BEEF-vdW + harmonic transition-state theory on rescaled rev-vdW-DF2 geometries and vibrations run on outdiffusion of atomic nitrogen at the nickel/silicon-terminated NiSi(010) surface, axes b < a < c, 1.7 N atoms/nm², from its most stable site up to 2.15 Å deep to that on the surface (remark: not checked against measurements; a host atom moved far off its site; metastable, as a structure with a displaced host atom lies lower; a whole plane shifted sideways, so it may depend on the slab's size) finished: decimal logarithm of the rate constant k in reciprocal seconds at 200 °C = 12.1, decimal logarithm of the rate constant k in reciprocal seconds at 300 °C = 12.3, decimal logarithm of the rate constant k in reciprocal seconds at 400 °C = 12.4
r²SCAN+rVV10 + harmonic transition-state theory on rescaled rev-vdW-DF2 geometries and vibrations run on P diffusion toward the bulk at the Pt(111) surface, 2.1 P atoms/nm², from its most stable site on the surface to that up to 2.15 Å deep (remark: not checked against measurements; the highest saddle may be that of a move along the surface) finished: decimal logarithm of the rate constant k in reciprocal seconds at 200 °C = -3.1, decimal logarithm of the rate constant k in reciprocal seconds at 300 °C = -0.3, decimal logarithm of the rate constant k in reciprocal seconds at 400 °C = 1.6
r²SCAN+rVV10 + harmonic transition-state theory on rescaled rev-vdW-DF2 geometries and vibrations run on outward diffusion of F at the Ni-terminated δ-Ni₂Si(100) surface, axes b < a < c, 1.9 F atoms/nm², from its most stable site up to 2.15 Å deep to that on the surface (remark: not checked against measurements; rough, as the saddle is mainly a motion of other atoms; the saddle leads to a state with a displaced host atom) finished: decimal logarithm of the rate constant k in reciprocal seconds at 200 °C = 8.6, decimal logarithm of the rate constant k in reciprocal seconds at 300 °C = 9.3, decimal logarithm of the rate constant k in reciprocal seconds at 400 °C = 9.9
transition-state theory on r²SCAN+rVV10 run on Si₄₀O₇₀ model of amorphous SiOₓ with x = 1.75, reaction Si-Si + NH3 → Si-NH2 + H-Si of one molecule with one Si-Si bond, at one 2.37 Å bond picked for a low transition state, with the attacked Si bonded to 3 O and 1 Si, and the leaving Si to 3 O and 1 Si at angles of 107°, 110° and 112° to the bond (remark: not checked against measurements; the glass is a bond-switching model; may be several orders of magnitude too high; no tunnelling or back reaction) finished: lg k at 25 °C (rate constant k in s⁻¹, reactant molecule already beside the bond) = -20.2, log10 of the reaction rate per bond in s⁻¹ at 25 °C, in equilibrium with the gas at 1 bar = -20.2
transition-state theory on r²SCAN+rVV10 run on hydrogenated amorphous carbon (a-C:H) with 36% H (modelled as C96H54), reaction C=C + NH3 → C(NH2)-CH of one molecule with one C=C bond, at one 1.32 Å bond picked as typical, with the attacked C bonded to 3 C, and the double bond's other C to 3 C at angles of 116° and 126° to the bond (remark: not checked against measurements; the glass is a bond-switching model; may be several orders of magnitude too high; no tunnelling or back reaction) finished: lg k at 25 °C (rate constant k in s⁻¹, reactant molecule already beside the bond) = -47.3, log10 of the reaction rate per bond in s⁻¹ at 25 °C, in equilibrium with the gas at 1 bar = -47.4